First-principles data

At the r²SCAN with semicore states level, an O atom (bonded to 3 In and 1 Ga at 1.93 to 2.27 Å) in In-Ga-Zn oxide (amorphous, 3:2:1 metal atomic ratio) (undefected host, quenched structure no. 4) (remark: such values missed their lab check; a learned potential made the glass) shows an oxygen-17 quadrupolar coupling C_Q of 1.31 MHz.
According to ωB97M-V//ωB97X-D3(BJ), the gas-phase protolysis Sc(CH3O)2Br + CH3OH → Sc(CH3O)3 + HBr (remark: this method missed its lab check on transition metals' reaction enthalpies) has a molar reaction enthalpy ΔrH at T = 298 K of 48.5 kJ/mol, a ΔG_rxn (100 °C, 1 bar) of 50.9 kJ/mol, a ΔG_rxn (200 °C, 1 bar) of 52.0 kJ/mol, a ΔG_rxn (300 °C, 1 bar) of 53.1 kJ/mol and a ΔG_rxn (400 °C, 1 bar) of 54.2 kJ/mol.